Computed values

We ran r2SCAN+SOC on a zirconium-on-tungsten substitution (ZrW) (site 3 of 4) in W₂TiMoSi₄ in #25 (1 in 8) and found that its electronic density of states near the Fermi level (within about 0.4 eV) is 0.452 states/eV per atom.
When YMn₂PN(100) surface in #63 (3.6 Å film) is calculated with GGA-PBEsol, the net spin moment is 0.7 μ_B/atom.